Calculated properties

Q: What does r2SCAN+rVV10 shifted to the HSE06 gap give for C26H34Ag2N10O6 (space group P-1)?
A: The direct optical absorption onset E_onset at 1 μm⁻¹ is 4.23 eV, the calculated absorption threshold measured from the band-gap energy is 0.23 eV, the direct optical absorption onset E_onset at 10 μm⁻¹ is 4.45 eV, the absorption coefficient at 589 nm from direct transitions is 0.00 per μm and the ideal solar cell efficiency η (thickness L = 0.5 μm, direct absorption) is 0.0 %.

Task: estimate the r2SCAN+rVV10 shifted to the HSE06 gap result for Rb2YbI4 (space group I4/mmm).
Answer: direct optical absorption onset E_onset at 1 μm⁻¹ 3.15 eV, calculated absorption threshold measured from the band-gap energy 0.03 eV, direct optical absorption onset E_onset at 10 μm⁻¹ 4.00 eV, absorption coefficient at 589 nm from direct transitions 0.00 per μm and ideal solar cell efficiency η (thickness L = 0.5 μm, direct absorption) 3.0 %

Task: estimate the r2SCAN+rVV10 shifted to the HSE06 gap result for C10H13NO4 (space group P-1).
Answer: direct optical absorption onset E_onset at 1 μm⁻¹ 4.73 eV, calculated absorption threshold measured from the band-gap energy 0.04 eV, direct optical absorption onset E_onset at 10 μm⁻¹ 4.74 eV, absorption coefficient at 589 nm from direct transitions 0.00 per μm and ideal solar cell efficiency η (thickness L = 0.5 μm, direct absorption) 0.0 %

Task: estimate the r2SCAN+rVV10 shifted to the HSE06 gap result for (N2H6)(AsF3)F2 (space group Ama2).
Answer: direct optical absorption onset E_onset at 1 μm⁻¹ 6.87 eV, calculated absorption threshold measured from the band-gap energy 0.22 eV, direct optical absorption onset E_onset at 10 μm⁻¹ 6.99 eV, absorption coefficient at 589 nm from direct transitions 0.00 per μm and ideal solar cell efficiency η (thickness L = 0.5 μm, direct absorption) 0.0 %